beta-gallium(II) sulfide, -1.5% biaxial strain in the (0001) plane by DFT (LDA) -> frequency of the lowest Γ-point optical mode (negative values denote imaginary frequencies) 14.44 cm-1